With rev-vdW-DF2//r²SCAN+rVV10, we obtain for the etch step (*NH)(*O)2SiF + CH3F(g) → (*NH)(*O)SiF2 + *OCH3 (CH3F breaking the Si-O back bond; NH in place of one of the site's O neighbours) on hydroxylated α-cristobalite SiO2(101) (4.9 OH/nm², single silanols) (cell area 1.63 nm²) (remark: r2SCAN+rVV10 missed its lab check on barriers) an Ea (from the adsorbed state) of 3.20 eV, a barrier height relative to the separated reactants of 2.78 eV and a reverse activation barrier of 1.67 eV. With HSE06-D3(BJ)//r²SCAN+rVV10, we obtain for the etch step (*Si)2(*SiH)Si(OH) + HF(g) → (*Si)(*SiH)SiF(OH) + *SiH (HF breaking the Si-Si back bond) on Si(100)-(2×1) with mixed OH/H termination, one OH and one H on every dimer, all OH on a common side of the row (1.18 nm² supercell) (remark: r2SCAN+rVV10 missed its lab check on barriers) an Ea from the adsorbed state of 2.02 eV, a TS energy relative to separated reactants of 1.34 eV and a reverse activation barrier, Ea,rev of 2.01 eV.